{"compound": "Ga/P co-substituted Pca2₁ Hf0.5Zr0.5O2 (Ga on 6.25% of cation sites, P on 6.25% of cation sites)", "system": "stress-free, single Hf14Zr14Ga2P2O64 special quasirandom structure, collective polarization reversal through the nonpolar tetragonal intermediate", "method": "HSE06 on r2SCAN+rVV10 geometries", "remark": "not checked against measurements; the tetragonal structure is distorted; the reversed state isn't stable", "energy barrier to the tetragonal phase [meV per formula unit]": 39.0}